First-principles data

r2SCAN predicts that Li2BaV2O7 in #63 has a largest spin moment on one atom of 0.000 μB.

r2SCAN predicts that Na3Cr4Co5O16 in P1 has a largest spin moment on one atom of 2.850 μB.

r2SCAN gives WTeO6 in #25 (remark: doubtful) a density of states within about 0.2 eV of the Fermi level of 0.033 states/eV per atom.

SevenNet-0 (machine-learned potential) gives BaPdAgIn2 in #107 an elastic constant C44 of 15.59 GPa, a Poisson's ratio (Hill average) of 0.393, a longitudinal speed of sound in a polycrystal of 3.027 km/s, a transverse speed of sound in a polycrystal of 1.272 km/s and an elastic Debye temperature of 142.7 K.

PBE gives PbTiTe3 in #38 a density of 6.311 g/cm³, a mean distance to the nearest neighbour of 2.783 Å, a lattice constant a of 5.413 Å, a lattice constant b of 7.903 Å, a lattice constant c of 7.846 Å and a mean distance from the Te site to its first shell of neighbours of 2.735 Å.

r2SCAN gives CdZn3S2Te2 in #35 (+2% equibiaxial strain in (010), other strain components zero) an energy relative to the unstrained cell of 7.266 meV/atom and a mean in-plane stress, positive in tension of 2.368 GPa.

r2SCAN predicts that scheelite-type sodium lanthanum tungstate in #82 has a density of 6.570 g/cm³, a mean distance to the nearest neighbour of 1.914 Å, a lattice constant a of 5.365 Å, a lattice constant c of 11.55 Å and a mean distance from the La site to its 8 nearest neighbours of 2.508 Å.

r2SCAN gives SnGeSi in #156 (-1% axial strain in the [11-20] direction) a density of states within about 0.2 eV of the Fermi level of 0.019 states/eV per atom, an energy relative to the unstrained cell of 0.878 meV/atom and a uniaxial stress, positive in tension of -1.105 GPa.

HSE06@PBE gives Cd3Pb5O8 in Imm2 a calculated band gap of 2.29 eV.

LDA predicts that vanadium nitride in #186 (remark: doubtful: it includes the strain energy of another functional's geometry) has an energy relative to the WC type structure of 466.9 meV/atom.

PBE gives OsRuAs4 in #10 (uniaxial [001] strain of +1.5%, laterally clamped) (remark: without LO-TO splitting) a top optical phonon of 294 cm-1.

AM05 gives magnesium chromite in #227 (remark: not the ground state) a net moment of 0.86 μB/atom.

PBEsol gives GdYbAl2O6 in #164 (at a pressure of 10 GPa) (remark: 4f moments left out) a largest spin moment on one atom of 6.761 μB.

PET-OMat-S (machine-learned potential) predicts that InGa3Al2P6 in #115 (-3% equibiaxial strain in (110), other strain components zero) has an energy relative to the unstrained cell of 22.02 meV/atom and a mean in-plane stress, positive in tension of -5.762 GPa.

PET-OMAD-S (machine-learned potential) predicts that VTi3Si8 in #25 has a volume of 13.6 Å³/atom.

PET-MAD-S 1.6 (machine-learned potential) predicts that Ti2TaHfSi4 in #47 has an energy of formation of -0.41 eV/atom.

In the lab, unstrained TiO2 (rutile, P42/mnm) shows a highest zone-centre phonon of 826.6 cm⁻¹ (B2g mode, Raman scattering). r2SCAN gives rutile TiO2 in P42/mnm (-0.8% uniaxial strain along [001]) (remark: without LO-TO splitting) a top optical phonon of 813 cm-1.

PBE predicts that a 2D sheet of Hf3Se5Te (ε_biax = -1.2% in plane) has an energy relative to the unstrained cell of 3.197 meV/atom and a mean in-plane stress, positive in tension of -0.922 N/m.

PBE gives SmCo6Sn6 in P6/mmm a volume of 16.8 Å³/atom.

PBEsol+D3(BJ) gives LuAuGe in P63mc (remark: doubtful) a density of states within about 0.2 eV of the Fermi level of 0.151 states/eV per atom.

PW91 gives Cs2LiInCl4 in P4mm a hole mass (harmonic mean over directions) of 3.008 m_e.

r2SCAN gives ZrTaCo6Al4 in #25 a net moment of 0.29 μB/atom.

PBE gives gadolinium cuprate in #139 (+1.5% (001) biaxial strain) a strain normal to the (001) plane of -0.712 %.

PBEsol predicts that Cd2ZnTe3 in #119 (at a pressure of 1 GPa) has a change in volume of -2.123 %.